Q: What does r²SCAN-D4//ωB97X-D3(BJ) give for the gas-phase dissociative ionization e⁻ + GaMe(SMe) → GaMe + SMe⁺ + 2 e⁻ (remark: not checked against measurements)?
A: The thermochemical threshold at 0 K is 11.07 eV.

Task: estimate the r²SCAN on r²SCAN+rVV10 geometries result for an N atom (in C2H6N; bonded to 2 C, and to Si of the surface) of reacted Mo(NMe2)4 (split into C6H18MoN3 (on O) and C2H6N (on Si)) on dehydrated a-SiO₂ (strained, exposed Si sites, 1.4 free OH nm⁻²) (adsorption density 0.69 nm⁻²) (remark: one small patch, and a learned potential made the glass; the surface is metastable, as it has a lower form; other products may be lower).
Answer: net Bader charge of the nitrogen atom in the ground state -1.58 e, Bader charge on core-ionised N, counting the hole's positive charge -1.33 e and Bader electrons gained by the adsorbate upon core-hole creation (overestimates the charge transfer) 0.15

Q: What does B2GP-PLYP-D3(BJ)//ωB97X-D3(BJ) give for cleavage of the Ru(CO)₄–NH₃ bond in gas-phase Ru(CO)₄(NH₃) (remark: not checked against measurements)?
A: The bond dissociation energy (BDE) at 0 K is 0.92 eV.

Task: estimate the optB88-vdW//rev-vdW-DF2 result for CH₂CHCHC* → CHCHCHC* + H* on Rh(211) (remark: not checked against measurements).
Answer: energy of reaction with all species adsorbed separately 0.06 eV

Q: What does transition-state theory on HSE06-D3(BJ)//r²SCAN+rVV10 give for MoCl5 adsorbed on a full inhibitor layer of butylamine (bound by BuNH2 → C4H11N*; 1.7 per nm²) on a-Si₃N₄ surface bearing 4.3 NH₂ groups and 4.3 NH groups per nm² (1.16 nm² surface unit cell, gas-phase pressure of 10 Pa) (remark: not checked against measurements; its electronic state is in doubt; one patch of a glass that a learned potential made; the slab has a lower form; with estimated vibrations)?
A: The common logarithm of the fraction of sites occupied by the intact molecule at equilibrium at 400 °C, disregarding reactions is 0.0.

Q: What does RPBE ΔSCF on r²SCAN+rVV10 geometries give for a surface Ni atom (bonded to 6 Al and 3 Ni, and to S of the adsorbate; 0.1 Å below the adsorbate-free surface's top heavy atom) beside intact adsorbed thiophene on pristine NiAl(110) (adsorption density 1.08 nm⁻²) (remark: its lab check passed, but had no case like this)?
A: The EB(Ni 2p3/2) (EF = 0, calibrated to one experimental line) is 852.85 eV and the Ni 2p3/2 binding energy shift relative to the substrate peak is -0.02 eV.

Task: estimate the ωB97M-V//ωB97X-D3(BJ) result for the gas-phase dissociative ionization e⁻ + SnF2I → SnF2⁺ + I + 2 e⁻ (remark: not checked against measurements).
Answer: thermochemical threshold at 0 K 11.50 eV

Task: estimate the PBE0-D3(BJ)//ωB97X-D3(BJ) result for gaseous IrOF3 (name: trifluorooxoiridium) (remark: not checked against measurements; a ground state's spin is unsure).
Answer: EA (adiabatic) 4.12 eV and VDE (anion) 4.50 eV

Q: What does rev-vdW-DF2 give for an ordered monolayer of the carboxylic acid C13H26O2 (R-COOH → RCOO* + H*, R = dodecyl, H* on a surface anion) on bare α-Al₂O₃(0001) slab (2.56 molecules per square nanometre, with 1 in the computational cell)?
A: The tail gauche bond count is 0 per cell, the average number of bonds formed with the substrate is 1 per molecule and the d(O_mol–Al_surf) is 1.79 Å.

Task: estimate the r2SCAN result for an interstitial fluorine atom in Pt in Fm3̄m (most favorable position, F 4-fold coordinated by Pt) (remark: run without spin, though r2SCAN would give the crystal moments).
Answer: QTAIM atomic charge q(F) -0.61 e and Bader atomic volume of fluorine 7.5 Å³

Task: estimate the HSE06 on r²SCAN geometries result for an In atom (bonded to 4 O and 1 H; to 5 O without the defect; 1.99 Å from the defect) at an O vacancy holding one H (charge +1; as H on metal; the missing O was bonded to 2 In and 1 Ga; nearest metals Ga at 1.9 Å, In at 2.1 Å, In at 2.5 Å, Ga at 3.3 Å and In at 3.7 Å) in InGaZnO₄ (amorphous, low density, 4.75 g/cm³) (remark: such values missed their lab check, which had only other elements; a learned potential made the glass).
Answer: ¹¹⁵In NQCC (C_Q) 311 MHz

Q: What does r²SCAN+rVV10 give for the reaction SiHSiH3(g) + H* → SiH2(SiH3)* (insertion in a surface bond) at a surface Ge atom on hydrogen-terminated Ge(111) surface (in-plane supercell area 1.25 nm²)?
A: The new Si-Ge bond length in the product is 2.39 Å and the new Si-H bond length in the product is 1.49 Å.